First-principles data

Within r²SCAN+rVV10, GeB2Se5 [P-4m2] is found to have a net magnetic moment μ of 0.00 μB per atom. zinc zirconate [Pc] was studied in r²SCAN, where its net magnetic moment μ equals 0.00 μB per atom. NiAlTaO6 [P2/c] was studied in r²SCAN+U, where its net magnetic moment μ equals 0.00 μB per atom. Nb3SbH [P42/mmc] was studied in r²SCAN, where its net magnetic moment μ equals 0.00 μB per atom. CuAg2PO4 [Cc] was studied in r²SCAN+rVV10, where its net magnetic moment μ equals 0.00 μB per atom. Within r²SCAN, AlY3H4 [P4/mmm] is found to have a net magnetic moment μ of 0.00 μB per atom. Within r²SCAN+rVV10, Mo2Cu2S5 [P21/c] is found to have a net magnetic moment μ of 0.00 μB per atom. Within r²SCAN, Y2Sr3Si3 [Pnma] is found to have a net magnetic moment μ of 0.00 μB per atom. BiSi2Se6 [P-1] was studied in r²SCAN, where its net magnetic moment μ equals 0.00 μB per atom. Within r²SCAN, Mn3MgO4 [P-43m] is found to have a net magnetic moment μ of 0.00 μB per atom. Within GGA-PBEsol, GaCr2Ti [Fm-3m] is found to have a net magnetic moment μ of 0.00 μB per atom. Al2Ag3La3 [P21/m] was studied in r²SCAN (remark: the magnetic order is undecided), where its net magnetic moment μ equals 0.04 μB per atom. Within r²SCAN+rVV10, Zr3O7 [Pc] is found to have a net magnetic moment μ of 0.00 μB per atom. Within r²SCAN, W3SiN6 [P21] is found to have a net magnetic moment μ of 0.00 μB per atom. Within r²SCAN+rVV10, ZrHfSe2 [Pmmn] is found to have a net magnetic moment μ of 0.00 μB per atom. Within r²SCAN, AuRh5C4 [R-3m] is found to have a net magnetic moment μ of 0.00 μB per atom.